{"formula": "Sn4SeTe3", "sg": "#13", "case": "neutral tellurium-on-selenium antisite defect (TeSe), 32-atom cell", "xc": "LDA", "remark": "doubtful: the cells may differ in a second way, such as a distortion that only some of them made, so their differences needn't come from the stated change", "calculated gap between filled and empty levels [eV]": 0.097}
{"formula": "Sn2Ge9Si", "sg": "#156", "case": "antimony incorporated on the germanium sublattice (SbGe) (site 7 of 9), 1 in 36", "xc": "LDA", "calculated gap between filled and empty levels [eV]": 0.000}
{"formula": "As2SSe2", "sg": "#2", "case": "lead incorporated on the arsenic sublattice (PbAs) (next to 3 Se), 1 in 12", "xc": "rev-vdW-DF2", "calculated gap between filled and empty levels [eV]": 0.000}
{"formula": "clausthalite (PbSe)", "case": "calcium incorporated on the lead sublattice (CaPb), 1 in 16", "xc": "PBEsol", "calculated gap between filled and empty levels [eV]": 0.196, "calculated widest gap near the Fermi level [eV]": 0.352, "experiment": "undoped PbSe (halite, Fm-3m): band gap 0.27 eV"}